Computed values

At the r2SCAN on HSE06 geometries level, an Al–Ti defect pair (Al_Si–Ti_Hf) in zircon-type HfSiO4 (charge +2, spin 3/2, about C1 symmetry, nucleus: O with 1 Si at 1.66 Å and 1 Hf at 2.11 Å, 3.49 Å from the atom with the most spin) shows an e²qQ/h for ¹⁷O of -8.55 MHz and a site spin magnetisation (Voronoi-cell integration) of 0.552 electrons.